Calculated properties

Ti2Nb2Pt5 (I4mm) by DFT (r2SCAN) (remark: the magnetic order is undecided) => largest atom-resolved magnetic moment 0.56 μ_B, μ0M 0.05 T, Fermi-level spin polarization magnitude 4 %, energy advantage of parallel spin alignment over the best alternative arrangement 1 meV per magnetic atom
MoInO₄ (Cmmm) by r²SCAN+U (remark: the magnetic order is undecided) => largest atom-resolved magnetic moment 0.56 μ_B, μ0M 0.16 T, energy advantage of parallel spin alignment over the best alternative arrangement 0.0 meV per magnetic atom
GaMnLa₃Se₇ (P6₃) by r²SCAN+rVV10 => largest atom-resolved magnetic moment 4.32 μ_B, μ0M 0.00 T, energy advantage of parallel spin alignment over the best alternative arrangement -77 meV per magnetic atom
V₅HfO₁₄ (Pca2₁) by r²SCAN+U => largest atom-resolved magnetic moment 0.73 μ_B, μ0M 0.00 T, energy advantage of parallel spin alignment over the best alternative arrangement -3 meV per magnetic atom
Cr₅Te₆ (R3̄) by DFT (r2SCAN) => largest atom-resolved magnetic moment 3.70 μ_B, μ0M 0.77 T, Fermi-level spin polarization magnitude 100 %, energy advantage of parallel spin alignment over the best alternative arrangement 74 meV per magnetic atom [expt.: Cr5Te6 (phase not stated): ordered moment = 2.7 μB (for Cr, neutron diffraction)]
CoFeAs (P6̄2m) by DFT (r2SCAN) => largest atom-resolved magnetic moment 2.81 μ_B, μ0M 0.00 T, Fermi-level spin polarization magnitude 0.00 %, energy advantage of parallel spin alignment over the best alternative arrangement -7 meV per magnetic atom
Ti₃CsO₆ (Immm) by DFT (r2SCAN) (remark: the magnetic order is undecided) => largest atom-resolved magnetic moment 0.25 μ_B, μ0M 0.08 T, Fermi-level spin polarization magnitude 100 %, energy advantage of parallel spin alignment over the best alternative arrangement 0.0 meV per magnetic atom
CrPdO₄ (Cmmm) by DFT (r2SCAN) => largest atom-resolved magnetic moment 1.56 μ_B, μ0M 0.00 T, energy advantage of parallel spin alignment over the best alternative arrangement -21.4 meV per magnetic atom
Cd₆Zr₇TcB₁₄O₄₂ (R3̄) by DFT (r2SCAN) (remark: the magnetic order is undecided) => largest atom-resolved magnetic moment 3.60 μ_B, μ0M 0.08 T, energy advantage of parallel spin alignment over the best alternative arrangement -1 meV per magnetic atom
NaTa3N4 (P63/mmc) by DFT (r2SCAN) (remark: the magnetic order is undecided) => largest atom-resolved magnetic moment 0.15 μ_B, Fermi-level spin polarization magnitude 0.00 %, energy advantage of parallel spin alignment over the best alternative arrangement -2 meV per magnetic atom
CuMoO4 (Cmcm) by DFT (r2SCAN) => largest atom-resolved magnetic moment 0.67 μ_B, μ0M 0.00 T, energy advantage of parallel spin alignment over the best alternative arrangement -23 meV per magnetic atom
La₇CsAs₄Te₂Se (I4̄m2) by r²SCAN+rVV10 (remark: the magnetic order is undecided) => largest atom-resolved magnetic moment 0.06 μ_B, μ0M 0.02 T, Fermi-level spin polarization magnitude 12 %
Al₂IrCo (Fm3̄m) by DFT (r2SCAN) => largest atom-resolved magnetic moment 0.94 μ_B, μ0M 0.00 T, Fermi-level spin polarization magnitude 0.00 %, energy advantage of parallel spin alignment over the best alternative arrangement -65.1 meV per magnetic atom
NaMn7Ir6As (P4/nmm) by DFT (r2SCAN) => largest atom-resolved magnetic moment 3.54 μ_B, energy advantage of parallel spin alignment over the best alternative arrangement -169 meV per magnetic atom
CrNi₇Y₇LiF₄₀ (P1) by r²SCAN+U (remark: the magnetic order is undecided) => largest atom-resolved magnetic moment 1.76 μ_B, μ0M 0.00 T, energy advantage of parallel spin alignment over the best alternative arrangement -6 meV per magnetic atom
Co₂Mn₂GeSi (P2₁/m) by DFT (r2SCAN) => largest atom-resolved magnetic moment 3.45 μ_B, μ0M 1.24 T, Fermi-level spin polarization magnitude 72 %, energy advantage of parallel spin alignment over the best alternative arrangement 33 meV per magnetic atom